First-principles data

Q: What does r2SCAN give for triclinic Zr16O7N17 (P1) (slab: large)?
A: The ΔE_F* (r2SCAN) is -0.71 eV.

Task: estimate the r2SCAN result for the trigonal Ti4Pt2N3(0001) surface (P-3m1) (slab: large).
Answer: ΔE_F* (r2SCAN) 0.27 eV

Task: estimate the r2SCAN result for the monoclinic Pt2IrNi2(001) surface (P2/m).
Answer: ΔE_F* (r2SCAN) -0.23 eV

Q: What does r2SCAN give for the cubic Ni60Y11C6(110) surface (Im-3m)?
A: The ΔE_F* (r2SCAN) is -2.52 eV.

Q: What does r2SCAN give for the trigonal Ni2GeTe(0001) surface (P3m1) (slab: large)?
A: The ΔE_F* (r2SCAN) is 0.74 eV.

Task: estimate the r2SCAN result for the (0001) surface of Pt2Nb7N6 (R3m) (slab: large).
Answer: ΔE_F* (r2SCAN) 0.20 eV

Q: What does r2SCAN give for the (100) surface of Ta4BeSi3As4 (P-42m) (slab: large)?
A: The ΔE_F* (r2SCAN) is -1.91 eV.

Q: What does r2SCAN give for the trigonal Au4Ti4C3(0001) surface (P-3m1)?
A: The ΔE_F* (r2SCAN) is 0.76 eV.

Q: What does r2SCAN give for the tetragonal TiFeN2(001) surface (I41/amd) (slab: large)?
A: The ΔE_F* (r2SCAN) is -1.45 eV.

Q: What does r2SCAN give for the orthorhombic AlAu2Ir2Ti2(110) surface (Immm)?
A: The ΔE_F* (r2SCAN) is -1.86 eV.

Q: What does r2SCAN give for the (001) surface of Ru2Al3 (I4/mmm) (slab: large)?
A: The ΔE_F* (r2SCAN) is -1.94 eV.

Task: estimate the r2SCAN result for the tetragonal Al8Fe5(231) surface (I4/m) (slab: large).
Answer: ΔE_F* (r2SCAN) -1.45 eV

Q: What does r2SCAN give for the tetragonal Zr21Sc15B4C36(001) surface (P4mm)?
A: The ΔE_F* (r2SCAN) is -0.93 eV.

Task: estimate the r2SCAN result for the (110) surface of Co3B (Pnma) (slab: large).
Answer: ΔE_F* (r2SCAN) -1.10 eV

Task: estimate the r2SCAN result for the tetragonal Au2Co3Ta4(001) surface (I4/mmm).
Answer: ΔE_F* (r2SCAN) -2.21 eV

Task: estimate the r2SCAN result for the orthorhombic Sn3Pt2CoTe3(001) surface (Pca21) (slab: large).
Answer: ΔE_F* (r2SCAN) -0.42 eV

Task: estimate the r2SCAN result for the monoclinic CuHf10C8S4(102) surface (P2/m) (slab: large).
Answer: ΔE_F* (r2SCAN) -1.20 eV

Task: estimate the r2SCAN result for the (100) surface of AgCu2O4 (C2/m) (slab: large).
Answer: ΔE_F* (r2SCAN) 2.52 eV

Q: What does r2SCAN give for Al12Ge (R-3) (slab: large)?
A: The ΔE_F* (r2SCAN) is -1.51 eV.

Task: estimate the r2SCAN result for the rhombohedral RuSn6Co3Te6(10-11) surface (R-3) (slab: large).
Answer: ΔE_F* (r2SCAN) -0.78 eV

Q: What does r2SCAN give for the (10-10) surface of NiZr7Te14 (P-3) (slab: large)?
A: The ΔE_F* (r2SCAN) is -1.55 eV.